Simulation summary

Formula; Space group; System; Theory; Result
Al3NPAs; Imm2; -; PET-OMAD-S (machine-learned potential); "shear modulus (Hill average) 47.68 GPa; Young's modulus (Hill average) 123.5 GPa; Poisson's ratio (Hill average) 0.295; Vickers hardness (empirical estimate) 7.200 GPa; longitudinal speed of sound in a polycrystal 7.096 km/s; transverse speed of sound in a polycrystal 3.828 km/s"
RuCoPtSi6; Cmmm; -; MACE-MPA-0 (machine-learned potential); "shear modulus (Hill average) 22.38 GPa; Young's modulus (Hill average) 63.96 GPa; highest zone-centre vibration of the computed cell 360.2 cm⁻¹; energy relative to the I4mm order -1.644 meV/atom"
PbAl2ZrO6; I-42m; at 20 GPa; DFT (PBEsol); calculated smallest direct gap 2.629 eV
YAuTi2O6; Pmn21; -; PW91; volume 12.2 Å³ per atom